At the r²SCAN level, ordered W0.75Mo0.25O3 (Cm) (at a pressure of 10 GPa) shows a longest O bond length in the first coordination shell of 1.953 Å and a ΔV/V0 of -5.122 %.

According to GGA-PBE, a sheet of Sc2Se2Te (on the lattice of Ga2Se2Te) has an electron affinity χ of 4.7 eV.

According to AM05, HgGaSeTe (P-6m2) (remark: doubtful: it includes the strain energy of another functional's geometry) has an E_f of -0.2 eV/atom.

At the PBE+U level, Rb2CdFeF6 (P4/mmm) shows a V/N of 17 Å^3/atom.

According to GLLB-SC, B2CS (R3m) has a conduction-band effective mass of 0.38 m_0.

According to GW (G0W0 from LDA), ordered AlP0.5As0.5 (P3m1) (strained +3.6% in shear between [1-100] and [0001]) has a calculated lowest direct bandgap of 2.410 eV.

According to TASK, ZrCoP (F-43m) has a harmonic average of the effective mass of holes over crystal directions of 1.126 m_0.

At the GGA-PBE level, Sb3N5 (Imm2) shows an E_f of 1.0 eV/atom.

According to GFN1-xTB (tight binding), ordered Ge0.25Si0.75 (R3m) (+2% (0001) biaxial strain) has a lowest zone-centre optic mode frequency (negative when imaginary) of 79.85 cm^-1.

In the lab, Li3Bi (Fm-3m) shows a band gap of 0.7 eV (thermal gap). According to PBE0@PBE, cubic lithium bismuthide has a calculated band-gap energy of 1.5 eV.

According to r²SCAN+D3(BJ), SnC (tin carbide) (P6_3/mmc) has an E_f of 1.3 eV/atom.

According to GGA-PBEsol, HfIrSi (P-62m) has a compression modulus of 233 GPa.

At the MACE-MPA-0 (machine-learned potential) level, RuCo3PtSi10 (Imm2) shows a compression modulus of 165 GPa.

In the lab, unstrained AlSb (zincblende, F-43m) shows a hole mass of 0.4 m_e (300 K). According to GGA-PBE, AlSb (aluminum antimonide) (+3% (111) biaxial strain, out-of-plane dimension fixed) has a harmonic average of the effective mass of holes over crystal directions of 0.134 m_0, a total energy per atom referenced to zero strain of 19.39 meV atom⁻¹ and an avg. in-plane stress (+ = tension) of 3.208 GPa.

At the PET-MAD-S 1.6 (machine-learned potential) level, pyrite-type iridium ditelluride (under uniaxial strain of +3% in the [111] direction) shows a total energy per atom referenced to zero strain of 7.922 meV atom⁻¹ and a uniaxial normal stress (compression negative) of 3.653 GPa.

At the Stillinger-Weber (force field) level, ordered Cd0.75Hg0.25Te (Cm) (+2% (100) biaxial strain, out-of-plane dimension fixed) shows a total energy per atom referenced to zero strain of 8.163 meV atom⁻¹ and an avg. in-plane stress (+ = tension) of 1.865 GPa.